Calculated properties

[DFT-LDA] SnS-type monolayer of Ge2STe (Ge and S above, Ge and Te below), optimized from a polar starting geometry (remark: not checked against measurements; the polarization's branch is taken from another method; another form is lower than the polar one): in-plane 2D polarization = 359 pC/m, effective charge of a metal atom over its polar displacement = 5.5 e